| crystal | symmetry | case | theory | remark | result |
|---|---|---|---|---|---|
| Ti<sub>2</sub>Zr<sub>2</sub>Se<sub>7</sub>Te | Pm, no. 6 | - | vdW-DF2 | - | density of states within about 0.4 eV of the Fermi level 0.316 states/eV per atom |
| In<sub>2</sub>Al<sub>2</sub>SeS<sub>3</sub> | C2/m, no. 12 | C2/m order with 60% unlike pairs | PBEsol | - | density of states within about 0.4 eV of the Fermi level 0.079 states/eV per atom; energy relative to the Cm order with 40% unlike pairs -9.569 meV/atom |
| Cr13CoIr2 | P4/mmm | - | PBEsol | doubtful | density of states within about 0.4 eV of the Fermi level 0.962 states/eV per atom; spin polarisation near the Fermi level 21.62 %; shear modulus (Hill average) 126.6 GPa; Young's modulus (Hill average) 322.8 GPa; elastic constant C11 380.1 GPa; elastic constant C12 178.3 GPa |
| Li<sub>7</sub>Mg<sub>5</sub>Ni<sub>4</sub>Ag<sub>2</sub> | Cm, no. 8 | - | vdW-DF-C09 | - | density of states within about 0.4 eV of the Fermi level 0.419 states/eV per atom |
| NbW<sub>3</sub>SSe<sub>7</sub> | P3m1, no. 156 | - | LDA | - | density of states within about 0.4 eV of the Fermi level 0.223 states/eV per atom |
| Ba<sub>3</sub>MnSb<sub>2</sub>O<sub>6</sub> | P-3m1, no. 164 | at 9 GPa | r2SCAN | - | density of states within about 0.4 eV of the Fermi level 0.154 states/eV per atom; spin polarisation near the Fermi level 31.35 %; largest spin moment on one atom 4.251 μB |
| Mg<sub>2</sub>Pd<sub>5</sub>Ag<sub>3</sub>Au<sub>2</sub> | Cm, no. 8 | at 7.5 GPa | WC | - | density of states within about 0.4 eV of the Fermi level 0.346 states/eV per atom |
| Au<sub>8</sub>Cd<sub>3</sub> | C2/m, no. 12 | - | optB86b-vdW | - | density of states within about 0.4 eV of the Fermi level 0.287 states/eV per atom |
| IrMn | P4/mmm, no. 123 | +1.5% biaxial strain in the (001) plane | PBEsol+SOC | - | density of states within about 0.4 eV of the Fermi level 0.994 states/eV per atom; largest spin moment on one atom 2.206 μB; largest orbital moment on one atom, in size 0.069 μB |
| TiWSi<sub>4</sub> | P4/nmm, no. 129 | - | vdW-DF-cx | - | density of states within about 0.4 eV of the Fermi level 0.382 states/eV per atom |
| La<sub>2</sub>BiTe | Fddd, no. 70 | - | optB86b-vdW | - | density of states within about 0.4 eV of the Fermi level 0.581 states/eV per atom |
| Zr<sub>4</sub>S<sub>5</sub>Se<sub>2</sub>Te | P3m1, no. 156 | - | HSEsol | doubtful: the average over energy may be far from the value at the Fermi level itself, and can even change the other way | density of states within about 0.4 eV of the Fermi level 0.277 states/eV per atom |
| AgTl<sub>5</sub> | I4/mcm, no. 140 | - | r2SCAN | - | density of states within about 0.4 eV of the Fermi level 0.421 states/eV per atom; shear modulus (Hill average) 4.46 GPa; Young's modulus (Hill average) 12.80 GPa; elastic constant C11 36.96 GPa; elastic constant C12 30.47 GPa; elastic constant C13 28.13 GPa |
| FePt<sub>3</sub>Ni<sub>12</sub> | P4/mmm, no. 123 | at 8 GPa | PBEsol | - | density of states within about 0.4 eV of the Fermi level 1.338 states/eV per atom; spin polarisation near the Fermi level -45.06 %; largest spin moment on one atom 2.775 μB |
| manganese(II) selenide (MnSe) | Cmcm, no. 63 | - | LDA | not the ground state | density of states within about 0.4 eV of the Fermi level 0.646 states/eV per atom; spin polarisation near the Fermi level -2.49 %; largest spin moment on one atom 4.271 μB |
| ZrNiRh<sub>2</sub> | Pmmm, no. 47 | - | PBEsol | doubtful: it relaxed to a cell whose proportions differ from the given one's by over 8% | density of states within about 0.4 eV of the Fermi level 0.967 states/eV per atom |
| Zr<sub>3</sub>Ni<sub>4</sub>Ge<sub>4</sub> | Immm, no. 71 | +2.4% biaxial strain in the (001) plane | r2SCAN | - | density of states within about 0.4 eV of the Fermi level 0.409 states/eV per atom; energy relative to the unstrained cell 16.55 meV/atom; mean in-plane stress, positive in tension 7.327 GPa |
| Ru<sub>21</sub>B<sub>6</sub>Sn<sub>2</sub> | Fm-3m, no. 225 | - | PBEsol | - | density of states within about 0.4 eV of the Fermi level 1.051 states/eV per atom |
| Sr<sub>3</sub>Sc<sub>2</sub>O<sub>7</sub> | I4/mmm, no. 139 | - | LAK | doubtful: the average over energy may be far from the value at the Fermi level itself, and can even change the other way | density of states within about 0.4 eV of the Fermi level 0.937 states/eV per atom |
| HfFe<sub>2</sub>B<sub>2</sub> | I4/mmm, no. 139 | +1.5% biaxial strain in the (001) plane | PBEsol+SOC | - | density of states within about 0.4 eV of the Fermi level 0.652 states/eV per atom; largest spin moment on one atom 1.315 μB; largest orbital moment on one atom, in size 0.033 μB |
| Sn<sub>5</sub>SiGe<sub>6</sub> | P3m1, no. 156 | -2% biaxial strain in the (0001) plane | MS-B86bl | - | density of states within about 0.4 eV of the Fermi level 0.077 states/eV per atom |
| Ag<sub>5</sub>Al<sub>6</sub> | Immm, no. 71 | - | MS0 | - | density of states within about 0.4 eV of the Fermi level 0.310 states/eV per atom |
| MgCuZn<sub>4</sub>O<sub>6</sub> | P3, no. 143 | - | LDA | - | density of states within about 0.4 eV of the Fermi level 0.425 states/eV per atom; spin polarisation near the Fermi level -56.04 %; largest spin moment on one atom 0.554 μB |
| Cd2NF | Fd-3m | on the lattice of Ca2NF | vdW-DF-cx | - | density of states within about 0.4 eV of the Fermi level 0.278 states/eV per atom |